DFT results

[r2SCAN] amorphous-phase InGaZnO₄, Ga atom (neighbours O at 1.83, 1.84 and 1.86 Å; H at 1.60 Å; nearest metal Zn at 2.87 Å; 1.6 Å from the defect) at an O vacancy holding one H (charge +1; as H on metal; the missing O was bonded to 1 In, 1 Ga and 1 Zn; nearest metals Ga at 1.7 Å, Zn at 2.1 Å, In at 2.3 Å, Zn at 2.8 Å and Zn at 3.0 Å) (remark: not checked against measurements; a learned potential made the glass; without the cell's charged background, about 0.2 eV higher per unit of positive charge; with the core hole its sign may differ): ΔEB(Ga 1s, initial state) with respect to the pristine-film Ga average = 0.27 eV, initial-state Ga 1s core-level binding energy shift relative to the same atom in the defect-free structure = 0.47 eV